Computed values

Sn3S3Se2Te (space group P3m1)
functional: optB88-vdW
remark: doubtful: it includes the strain energy of another functional's geometry
formation enthalpy: -0.37 eV/atom

SrMgBiH (space group No. 129)
functional: SevenNet-l3i5 (machine-learned potential)
formation enthalpy: -0.57 eV/atom

Ag2CuAl3 (space group Cmmm)
functional: PET-OMat-S (machine-learned potential)
formation enthalpy: -0.04 eV/atom

InGa₂BAs₃P (space group No. 8)
functional: HSE06
formation enthalpy: -0.19 eV/atom

TaWSi₂ (space group No. 38)
functional: LDA
formation enthalpy: -0.26 eV/atom

ScHfIr₂ (space group No. 139)
functional: vdW-DF3-opt2
formation enthalpy: -1.01 eV/atom

TiMoGe (space group No. 59)
functional: HSE06
remark: doubtful: it includes the strain energy of another functional's geometry
formation enthalpy: -0.48 eV/atom

barium phosphide (space group No. 164)
functional: PBEsol
formation enthalpy: -1.02 eV/atom
experimental value: Ba3P2 (phase not stated): formation enthalpy = -118 kcal/mol, or -1.02 eV/atom (298 K)